We ran r²SCAN+rVV10 on Ba3LaS4 (space group P2/c) and found that its volume is 30 Å³/atom.